Computed values

| crystal | system | theory | remark | result |
|---|---|---|---|---|
| one Ca atom on free-standing monolayer 1H-WSe2 with two neighbouring empty Se columns | at the transition state for passing through | r2SCAN+rVV10 | an electronic state is unsure; the highest hop lies on one face, not in the crossing | distance from the sheet's mid-plane 3.35 Å; Bader charge of Ca 1.49 e; Hirshfeld moment of Ca 0.05 μB; net spin moment 2 μB; shortest Ca-Se distance 2.63 Å; shortest Ca-W distance 3.35 Å |
| one Si atom on a suspended h-BN monolayer with a six-atom vacancy formed by removing one ring | where it lands | r2SCAN+rVV10 | - | distance from the sheet's mid-plane 0.01 Å; Bader charge of Si 1.06 e; magnetic moment in the PAW sphere of Si 0.00 μB; shortest distance from the guest Si to the sheet's N 1.71 Å; largest displacement of an atom of the sheet 0.37 Å; net spin moment 0.00 μB |